Computed values

InGaZnO4 (amorphous), mean spectrum of 8 random O atoms, defect-free, quenched sample 7, 1 eV broadening, energy scale calibrated to ZnO's measured peak / r²SCAN with a full core hole (remark: such values missed their lab check; a learned potential made the glass) / O K-edge XANES onset energy at σ = 0.25 Mb 532.13 eV / O K-edge XAS intensity-weighted average energy (IWAE, 528–548 eV) 538.67 eV / E_peak of the O K-edge absorption (single peak) 535.5 eV